First-principles data

Crystal & Theory & Remark & Result \\
\hline
amorphous As16Ge14Se70 & r²SCAN with HSE06's shift & a learned potential made the glass; this method failed a lab check: Tauc gap, between like materials & theoretical Tauc bandgap Eg 1.683 eV \\
a-Al2O3-TiO2-MgO-SiO2 (29.9 mol% Al2O3, 19.5 mol% MgO and 19.5 mol% SiO2, balance TiO2) & r²SCAN with HSE06's shift & a learned potential made the glass & theoretical Tauc bandgap Eg 4.448 eV; optical constant n at 633 nm 1.824 \\
a-Si0.51Al0.49O1.09N0.44 & r²SCAN with HSE06's shift & a learned potential made the glass & theoretical Tauc bandgap Eg 5.442 eV; optical constant n at 633 nm 1.724 \\
amorphous B56Zn21Si15K8 oxide & r²SCAN with HSE06's shift & a learned potential made the glass & theoretical Tauc bandgap Eg 5.525 eV; optical constant n at 633 nm 1.566 \\